According to LDA, N-doped antipolar Pbca ZrO2 (3.12% of anion sites) with charge-compensating vacancies on 1.56% of the O sites (stress-free, Zr32O61N2 cell) (remark: not checked against measurements) has a shortest edge of the pseudocubic cell of 4.994 Å, a middle edge of the pseudocubic cell of 5.052 Å and a longest edge of the pseudocubic cell of 5.206 Å.

According to r²SCAN+rVV10, t-HfO2 (space group P42/nmc) co-doped with 3.12% Gd and 3.12% Sc on cation sites plus 1.56% compensating V_O per O site (stress-free, one quasi-random Hf30GdScO63 cell) (remark: not checked against measurements; the tetragonal cell is distorted, and is tetragonal only on average) has a shortest edge of the pseudocubic cell of 5.060 Å, a middle edge of the pseudocubic cell of 5.086 Å and a longest edge of the pseudocubic cell of 5.170 Å.